Computed values

* Ru(0001) surface with a 1/4 ML p(2×2) oxygen adlayer in hcp hollow sites, surface Ru atom (bonded to H and 9 Ru; 1.2 Å below the adsorbate-free surface's top heavy atom) beside intact adsorbed SiMe4, adsorbate coverage of 0.99 per nm²: r²SCAN on r²SCAN+rVV10 geometries Bader atomic charge q(Ru) in the electronic ground state 0.04 e, Bader atomic charge q(Ru) in the core-hole final state, hole charge counted -0.24 e